Calculated properties

| Crystal | Symmetry | Functional | Result |
|---|---|---|---|
| In7Cd15HgCu8BS32 | P1 | r2SCANh | mass density 4.85 g cm⁻³; ΔE vs. competing phases 30 meV/atom |
| cesium silver sulfide (CsAgS) | P4/nmm | rev-vdW-DF2 | volume 27 Å³/atom |